We ran MACE-MPA-0+D3(BJ) (machine-learned potential) on Ga2NAs [P3m1] (+2.4% biaxial strain in the (0001) plane) and found that its E$_{strain}$ is 7.850 meV/atom and its mean in-plane normal stress in the tension-positive convention is 3.110 GPa.